Simulation summary

According to HSE, Bi2O4SSi [Pca2_1, No. 29] has a formation enthalpy of -1.60 eV/atom.
At the r²SCAN level, Pt8Sn5Th10 [P4/mbm, No. 127] shows a bulk elastic modulus of 95 GPa.
According to r²SCAN, AlH6MgNa [P321, No. 150] has a V/N of 10.0 Å³/atom.
According to r²SCAN, the (001) surface of Nb11VSi11B [Imm2] has a surface energy γ of 1.83 J/m².
At the r²SCAN level, AlLa2O6Ru [P2_1/c, No. 14] shows a max. atomic moment of 0.60 μB, a μ0M of 0.10 T and a lowest energy among non-FM spin configurations, referenced to FM of 4 meV per magnetic atom.
At the r²SCAN+rVV10 level, the K2SbScSe4 (11-20) surface [R-3m, No. 166] shows a surface energy γ of 0.46 J/m².
According to r²SCAN+rVV10, BiLu4Sb3 [Pm-3m, No. 221] has an elastic shear modulus of 44 GPa and a tensile modulus of 109 GPa.
According to r²SCAN, RbZr10O4N8 [P21/m] has a V/N of 13.7 Å³/atom.
According to r²SCAN+rVV10, InTa2WSe6 [P-6] has a formation enthalpy of -0.74 eV/atom.
At the r²SCAN level, the Gd2O10Th2U (31-1) surface [C2/m, No. 12] shows a surface energy γ of 0.86 J/m².
According to r²SCAN, TaRhGe [Pnma] has a D_calc of 12.95 g/cm³, an energy relative to competing phases of 27 meV/atom, a cohesive energy (E_coh) of 6.35 eV/atom and a total DOS at the Fermi energy of 0.17 per eV per atom.
According to r²SCAN, the CoGa6Sr (001) surface [P4/mmm, No. 123] (no spin) has a WF of 2.84 eV.
At the HSE06+D3 level, Br6HfLi2 [P-31m, No. 162] shows a theoretical bandgap of 3.90 eV.
At the r²SCAN level, Cs2Ir5O10 [P-1, No. 2] shows a D_calc of 7.88 g/cm³, an energy relative to competing phases of 55 meV/atom, a cohesive energy (E_coh) of 4.83 eV/atom and a total DOS at the Fermi energy of 0.64 per eV per atom.
At the r²SCAN level, C16Nb3O2Zr14 [P-3m1, No. 164] shows a V/N of 12.6 Å³/atom.
According to r²SCAN, C3Mo2W [P-6m2, No. 187] has a formation enthalpy of -0.16 eV/atom.